Simulation summary

compound & space group & method & remark & result \\
\hline
Ra2SrS3 & P-3m1 & r2SCAN+rVV10 & - & splitting of the top two valence bands 0.00 eV \\
Y6PtAs2Se3 & C2/m & r2SCAN & metallic, and in good metals electrons carry most of the heat & K/G 1.72; P-wave velocity VP 4.64 km/s; transverse sound velocity 2.65 km/s; average sound velocity 2.95 km/s; Debye temperature (ΘD) 302 K; minimum lattice thermal conductivity 0.66 W/(m K) \\